- Ag2NiZr in Pmmn, No. 59: r²SCAN volume 17.0 Å³ per atom
- Nb6BiSb in F4132: r²SCAN volume 18.8 Å³ per atom
- RuCaO5 in P21/c, No. 14: r²SCAN volume 13.7 Å³ per atom
- W2SnZrN6 in P1, No. 1: r²SCAN+rVV10 volume 15.1 Å³ per atom
- Ni2Bi2O5 in P-1, No. 2: r²SCAN+U+rVV10 volume 13.6 Å³ per atom
- NiBa2Ge2P5 in P21/c, No. 14: r²SCAN volume 23.8 Å³ per atom
- WVScO7 in P-1, No. 2: r²SCAN+rVV10 volume 12.6 Å³ per atom
- Ba2AgAu6 in C2/m: r²SCAN volume 24.9 Å³ per atom